Computed values

## γ′-Cu3Al, (021) facet
r2SCAN meta-GGA results
work function: 4.7 eV

## La3ZnSi3 (space group Cmcm), (001) surface
r2SCAN meta-GGA results
work function: 3.0 eV

## A15 Mo3Sn (space group #223), (110) facet
GGA-PBEsol results
work function: 4.5 eV

## CaNi4B (space group P6/mmm), (11-22) surface, no spin
r2SCAN meta-GGA results
work function: 3.7 eV